{"compound": "TiSi4C5", "space_group": "I-4", "system": "+1.2% biaxial strain in the (001) plane", "method": "MS0", "energy relative to the unstrained cell [meV/atom]": 3.369, "mean in-plane stress, positive in tension [GPa]": 4.102}
{"compound": "Gd6TeO12", "space_group": "R-3", "method": "HSE06 hybrid DFT", "volume [Å³/atom]": 14.2}
{"compound": "Zn2Sn2P3Sb", "space_group": "C2", "method": "r2SCAN meta-GGA", "electron effective mass [m_e]": 0.07}
{"compound": "Pb2SnS2Te", "space_group": "P-3m1", "system": "+2.4% uniaxial strain along [0001]", "method": "HSE06 hybrid DFT", "mean transverse strain [%]": -0.741}
{"compound": "Sr2Mg2CdAgSn4", "space_group": "C222", "method": "DFT-LDA", "formation energy [eV/atom]": -0.46}
{"compound": "Sc2AlGaW2O12", "space_group": "P-3", "method": "r2SCAN+D3(BJ)-ATM", "remark": "doubtful: it includes the strain energy of another functional's geometry", "formation energy [eV/atom]": -2.76}
{"compound": "intermetallic ScNi4Ag", "space_group": "F-43m", "system": "on the lattice of NdNi4Ag", "method": "DFT-LDA", "density of states within about 0.2 eV of the Fermi level [states/eV per atom]": 1.161}
{"compound": "AgInGeSe4", "space_group": "I-4", "system": "+1% uniaxial strain along [001]", "method": "r2SCAN-L", "volume [Å³/atom]": 27.0}
{"compound": "NaBaSF", "space_group": "P4/nmm", "system": "+2.4% uniaxial strain along [001]", "method": "TM", "energy relative to the unstrained cell [meV/atom]": 1.380, "uniaxial stress, positive in tension [GPa]": 0.935}
{"compound": "beryllium copper aluminum sulfide Be2CuAlS4", "space_group": "I-42m", "method": "M06-SX", "theoretical smallest direct gap [eV]": 3.780}
{"compound": "Ra2YSbO6", "space_group": "Fm-3m", "method": "r2SCAN meta-GGA", "bulk modulus [GPa]": 140}
{"compound": "titanium molybdenum boride TiMo3B4", "space_group": "Pmm2", "method": "DFT (PBEsol)", "remark": "without LO-TO splitting", "highest zone-center phonon [cm-1]": 700}
{"compound": "intermetallic BaAl2Ga2", "space_group": "I4/mmm", "method": "TM", "density of states within about 0.2 eV of the Fermi level [states/eV per atom]": 0.252}
{"compound": "titanium fluoride TiF", "space_group": "R-3m", "system": "+1% biaxial strain in the (0001) plane", "method": "r2SCAN+D3(BJ)", "remark": "doubtful: the average over energy may be far from the value at the Fermi level itself, and can even change the other way", "density of states within about 0.2 eV of the Fermi level [states/eV per atom]": 0.357, "mean Fermi velocity [10⁵ m/s]": 1.345}
{"compound": "Sr5Se2S2Te", "space_group": "Cm", "method": "DFT (PBEsol)", "static dielectric constant": 12.7}
{"compound": "LaZnSbN", "space_group": "R3m", "method": "r2SCAN meta-GGA", "density [g/cm³]": 6.112, "mean distance to the nearest neighbour [Å]": 2.224, "lattice constant a [Å]": 4.028, "lattice constant c [Å]": 19.72, "mean distance from the Sb site to its 3 nearest neighbours [Å]": 2.691}